We ran RPBE on Cl on Si's site near Si on Ti's site in Ti5Si3 (space group P63/mcm) (replacing one 4d Ti atom) (remark: not checked against measurements; probably only metastable against splitting into two defects) and found that its formation energy relative to that of off-center Cl on Ti's site, at the 4d Ti site is -0.85 eV.